Ag1 Cs1 O1 (space group I4/mmm, No. 139), neutral silver vacancy defect, 36-atom simulation cell by DD-RSH-CAM (remark: doubtful: the cell's symmetry or starting geometry may have kept it from a lower structure) => calculated largest gap near E<sub>F</sub> 1.585 eV, calculated energy of the lowest unoccupied state relative to the highest occupied state 0.979 eV, largest atomic spin magnetic moment 0.550 μB
As1 Mn1 Ru2 (space group P4/mmm, No. 123), neutral arsenic-on-manganese antisite defect, 32-atom simulation cell by PBEsol => electronic density of states near the Fermi level (within about 0.4 eV) 0.636 states/eV per atom, spin polarization near the Fermi level 43.81 %, net magnetic moment of the simulation cell (spin only) 26.26 μB, largest atomic spin magnetic moment 3.338 μB
Ca1 I4 Li2(110) slab (space group C2/m, No. 12), slab thickness = 13.0 Å by HSE06 => calculated bandgap energy 4.95 eV
Ga1 Ir3 Y2 (space group R-3m, No. 166) by PBEsol => electronic density of states near the Fermi level (within about 0.4 eV) 0.645 states/eV per atom
Ga1 Mg2 (space group P-62c, No. 190), substitutional tin impurity at the magnesium site (13-fold site), dopant: Sn, 8.33% by PBEsol => a 7.807 Å, unit-cell parameter c 6.842 Å, doped-site bond distance d<sub>avg</sub>, averaged over the 13 nearest neighbours 3.153 Å, relative change in mean atomic volume 1.433 %
Ba1 Cu3 Ni2 (space group Cmcm, No. 63), neutral oxygen interstitial defect, 24-atom simulation cell by PBEsol => electronic density of states near the Fermi level (within about 0.4 eV) 0.727 states/eV per atom
Ta4Pt (space group I4/m) by PBEsol => second-order elastic constant C<sub>33</sub> 308.0 GPa, second-order elastic constant C<sub>44</sub> 90.23 GPa, polycrystalline Poisson's ratio ν (Hill average) 0.340, isotropic aggregate V<sub>P</sub> 4.361 km s⁻¹, S-wave velocity of the polycrystalline material 2.149 km s⁻¹, θ<sub>D</sub> from the mean sound velocity 279.1 K
ScHfAu4, (010) film, about 9 Å thick ({100} on the underlying tetragonal axes), with Pt for the outermost Au by PBEsol => mean NN distance 2.717 Å, height difference Δz between the highest and lowest atoms 6.891 Å, distance from a substituent to the closest unsubstituted atom of the slab 2.624 Å
Co3 Fe4(0001) slab (space group R-3m, No. 166), slab thickness = 17.0 Å by HSE06 => largest atomic spin magnetic moment 3.423 μB
Al4 Co1 Ru3 (space group P4/mmm, No. 123), neutral ruthenium vacancy defect (8-fold site), 32-atom simulation cell by v2-sregTM => electronic density of states near the Fermi level (within about 0.4 eV) 0.637 states/eV per atom
Mg1 S1 Se2 Zn2 (space group I-4m2, No. 119) by r²SCAN => ΔH<sub>f</sub> -1.08 eV per atom
ScAuAg (space group P4/mmm) by SevenNet-0 (machine-learned potential) => G<sub>VRH</sub> 24.96 GPa, E<sub>VRH</sub> 69.19 GPa, second-order elastic constant C<sub>11</sub> 117.1 GPa, second-order elastic constant C<sub>12</sub> 87.94 GPa, second-order elastic constant C<sub>13</sub> 88.94 GPa, second-order elastic constant C<sub>33</sub> 155.1 GPa
MnNi14Sn (space group P4/mmm), neutral Ni vacancy (site 5 of 5), 32-atom cell, from the pure elements by PBEsol => formation energy 1.49 eV
Cs2 Pd1 Se2 (space group Pbam, No. 55) by r²SCAN => electron effective mass 0.78 m0
P3 Ti5 (space group P6<sub>3</sub>/mcm, No. 193), substitutional tantalum impurity at the titanium site (5-fold site), 1-in-20 replacement by r2SCAN+SOC => electronic density of states near the Fermi level (within about 0.4 eV) 0.783 states/eV per atom
Bi1 Na3 Sb2 Sr3(10-10) slab (space group P-62m, No. 189), slab thickness = 14.2 Å by MS1 (remark: doubtful: it includes the strain energy of another functional's geometry) => surface formation energy 0.62 J/m2
Ag2AlTeSe4 (space group P1), Ge substituting for Al, 1 in 4 by r2SCAN+SOC => electronic density of states near the Fermi level (within about 0.4 eV) 0.364 states/eV per atom
Co1 Fe5(11-20) slab (space group P-3m1, No. 164), slab thickness = 5.9 Å by r²SCAN => surface formation energy 2.60 J/m2
La1 N4 Y3 (space group Pm-3m, No. 221) by r²SCAN => ρ 6.081 g/cm^3, mean NN distance 2.507 Å, a 5.014 Å, mean La–neighbor distance (6 nearest neighbors) 2.507 Å, mean Y–neighbor distance (6 nearest neighbors) 2.507 Å
B2 Ni3 Pd1 (space group Pm, No. 6) by r²SCAN => mean atomic volume 10.1 Å3/atom
Fe5Si (space group P-3m1), (11-20) surface, 5.9 Å film by HSE06 (remark: doubtful: it includes the strain energy of another functional's geometry) => surface formation energy 1.93 J/m2
KInTe2 (space group I4/mcm), neutral K vacancy, 32-atom cell, from the pure elements by r²SCAN => formation energy 3.11 eV
Zr3GeO8 (space group I-42m), Co substituting for Ge, 1 in 4 by AM05 => net magnetic moment of the simulation cell (spin only) 5 μB, largest atomic spin magnetic moment 3.054 μB
titanium(II) chloride (space group R3m, No. 160), free-standing 2D crystal, 4 monolayers by r2SCAN+D3(BJ) => electron effective mass 1.38 m0